First-principles data

bare TiN(100) versus amorphous SiO2 with 4.1 OH per nm², initial uptake of (2,4-dimethylpentadienyl)(ethylcyclopentadienyl)ruthenium after the inhibitor pyridine (100 Pa; a full layer wherever it stays), 10 Pa precursor partial pressure by transition-state theory on r²SCAN+rVV10 (no better than guessing on published processes) (remark: this method missed its lab check on sticking probabilities; first steps on ideal surfaces, not a film's selectivity; one patch of a glass that a learned potential made; the limits are for a further step that takes 1 s or no time; the slab has a lower form; this approach missed its lab check on selectivity; uptake on SiO2 is rough; uptake on TiN(100) may be too low) -> lower-bound log₁₀ uptake-rate ratio, TiN(100)/SiO2, at 150 °C -87.0, upper limit of log10 of the uptake rate on TiN(100) over that on SiO2 at 150 °C -79.2